1. Be2ZnCdSe4 (No. 82): r2SCAN conduction-band effective mass 0.19 m0
2. MgHg2Zn2Se5 (No. 119): r2SCAN+rVV10 conduction-band effective mass 0.09 m0